DFT results

Be6 C4 Si1 (R3m, rhombohedral)
functional: diffusion Monte Carlo on cohesion (with LDA's fixed nodes, against r²SCAN)
correction by diffusion Monte Carlo to the cohesive energy: -0.24 eV per atom

Ag3 Ge1 O5 Sc1 (P-1, triclinic)
functional: DFT-r2SCAN
formation energy: -1.58 eV/atom

S4 Sb3 (P4/mmm, tetragonal)
functional: r²SCAN+rVV10
volume: 23.6 Å³/atom

B1 Co2 Fe1 (Pnma, orthorhombic)
functional: DFT-r2SCAN
shear modulus: 112 GPa
Young's modulus: 290 GPa

Li1 N3 Si2 (Cc, monoclinic), (1 1 0) facet
functional: DFT-r2SCAN
remark: may be polar
surface energy: 2.67 J/m2

CoNi8 (Cmcm), double counting: fixed, bands: r2scan, kelvin: 600
functional: r²SCAN+DMFT at 600 K with a fixed double counting, paramagnetic
paramagnet's gap by DMFT: 0.0 eV
paramagnet's largest lasting local moment along one axis by DMFT: 1.03 μB
largest instantaneous local moment along one axis by DMFT: 1.67 μB

S4 W1 (P1, triclinic)
functional: r²SCAN+rVV10
formation energy: -0.52 eV/atom

Au4Bi2S (I4/mmm)
functional: r²SCAN+rVV10
calculated band gap: 0.00 eV

Ba1 C2 W1 (P1, triclinic)
functional: r²SCAN+rVV10
formation energy: 0.02 eV/atom

Ru1 W1 (P63/mmc, hexagonal), no spin
functional: DFT-r2SCAN
density: 16.10 g/cm³
cohesive energy: 7.04 eV/atom
states at Fermi level: 0.663 per eV per atom

Ge1 Sb4 Se4 (P3m1, trigonal)
functional: r²SCAN+D4
calculated band gap: 0.22 eV

La1 Sb1 Si1 Zn1 (P-4m2, tetragonal)
functional: r²SCAN+rVV10
magnetic moment: 0.00 μB/atom

Al1 At1 Ba2 O6 (Fm-3m, cubic)
functional: DFT-r2SCAN
shear modulus: 85 GPa
Young's modulus: 215 GPa

In1 Si2 Sr1 Ti1 (Pnma, orthorhombic)
functional: DFT-r2SCAN
formation energy: -0.34 eV/atom

In2 Ti5 W3 (P4/mmm, tetragonal)
functional: DFT-r2SCAN
magnetic moment: 0.00 μB/atom

Nb1 Si2 Zr1 (P21/c, monoclinic)
functional: PET-MAD, harmonic, on a structure that the potential relaxed and DFT didn't
lowest optical phonon at Γ (negative if imaginary) by a learned potential: 44 cm⁻¹
highest phonon at Γ without the LO shift by a learned potential: 426 cm⁻¹
lowest phonon among the waves that double the cell (negative if imaginary) by a learned potential: 22 cm⁻¹
most imaginary phonon (negative, or 0 if there is none) by a learned potential: 0 cm⁻¹
top of the phonon spectrum by a learned potential: 426 cm⁻¹
mean phonon frequency by a learned potential: 239 cm⁻¹